DFT results

Compound  Case  Functional  Remark  Adsorption energy (negative if bound) [eV]
W(CO)6 adsorbed on bare Ti(0001)  coverage 0.84 per nm², intact  rev-vdW-DF2  the same calculation in r2SCAN+rVV10 missed its lab check; the program warned about an electronic state  -11.19